Simulation summary

formula & system & functional & remark & tr(ε_∞)/3 \\
\hline
HfO2:(Ba,W) in the polar Pca2₁ phase, on 3.12% and 3.12% of cation sites respectively & 0 GPa, Hf30BaWO64 quasirandom supercell, single configuration & r2SCAN+rVV10 & not checked against measurements & 4.80 \\
(Y, P) co-doped monoclinic Hf0.5Zr0.5O2 (P21/c) with 3.12% Y and 3.12% P on the cation sites & 0 GPa, Hf15Zr15YPO64 quasirandom supercell, single configuration & r2SCAN+rVV10 & not checked against measurements & 4.64 \\
monoclinic (P21/c) Hf0.25Zr0.75O2 with La on 6.25% of the cation sites and compensating vacancies on 1.56% of the O sites & stress-free, one quasi-random Zr23Hf7La2O63 cell & HSE & not checked against measurements & 4.43 \\
tetragonal (P42/nmc) ZrO2 with Ca on 6.25% of the cation sites and compensating vacancies on 3.12% of the O sites & clamped to the polar phase's (001) plane at 0% biaxial strain, in its own lowest orientation, one quasi-random Zr30Ca2O62 cell & r2SCAN+rVV10 & not checked against measurements; the tetragonal cell is distorted, and is tetragonal only on average & 4.95 \\
HfO2:(Y,V) in the polar Pca2₁ phase, on 9.38% and 9.38% of cation sites respectively & 0 GPa, Hf26Y3V3O64 quasirandom supercell, single configuration & GGA-PBEsol & not checked against measurements; the cell is held, and may deform if free & 5.42 \\
monoclinic (P21/c) HfO2 with Y on 6.25% of cation sites and H on 3.12% of anion sites & 0 GPa, Hf30Y2O62H2 quasirandom supercell, single configuration & HSE & not checked against measurements & 4.24 \\
HfO2:(Y,W) in the polar Pca2₁ phase, on 12.5% and 6.25% of cation sites respectively & 0 GPa, Hf26Y4W2O64 quasirandom supercell, single configuration & HSE & not checked against measurements & 4.43 \\
monoclinic (P21/c) Hf0.5Zr0.5O2 with Ga on 3.12% of the cation sites, Sc on 3.12% of the cation sites and compensating vacancies on 1.56% of the O sites & stress-free, one quasi-random Hf15Zr15GaScO63 cell & r2SCAN+rVV10 & not checked against measurements & 4.69 \\
ZrO2:(Ge,Ce) in the polar Pca2₁ phase, on 3.12% and 3.12% of cation sites respectively & 0 GPa, Zr30GeCeO64 quasirandom supercell, single configuration & LDA & not checked against measurements & 5.56 \\
tetragonal P42/nmc Hf0.5Zr0.5O2 with Ge and Ce substituting 6.25% and 6.25% of the cations, respectively & 0 GPa, Hf14Zr14Ge2Ce2O64 quasirandom supercell, single configuration & GGA-PBEsol & not checked against measurements & 5.53 \\